Simulation summary

rev-vdW-DF2//r2SCAN+rVV10 run on H-terminated Si(001)-(2×1) under +1.5% in-plane strain, reaction GeH4(g) + H* → GeH3* + H2(g) (exchange with a surface group; the molecule's Ge atom gives one of its own H atoms to the leaving group, and takes the surface's) at a surface Si atom, lateral cell area of 2.44 nm² (remark: not checked against measurements) finished: energy of adsorption before reaction, with negative values for bound states = -0.21 eV, reaction energy ΔE, separated reactants → separated products = -0.34 eV, reaction energy from separated reactants to adsorbed products, before desorption = -0.38 eV, ΔE_des of the gaseous product = 0.04 eV
RPBE//r2SCAN+rVV10 run on amorphous SiO2 with 4.1 OH per nm², reaction O-SiPh(OMe)2* + H2O → O-SiPh(OH)(OMe)* + MeOH (co-reactant's ligand exchange; following O-H* + SiPh(OMe)3 → O-SiPh(OMe)2* + MeOH; the grafted Si is bonded to one O of the surface), 1.45 nm² cell (remark: not checked against measurements; one patch of a glass that a learned potential made) finished: energy of adsorption before reaction, with negative values for bound states = -0.11 eV, reaction energy ΔE, separated reactants → separated products = 0.17 eV, overall reaction energy at the best site found, separated reactants to separated products = -0.06 eV, reaction energy from separated reactants to adsorbed products, before desorption = 0.32 eV, ΔE_des of the gaseous product = -0.15 eV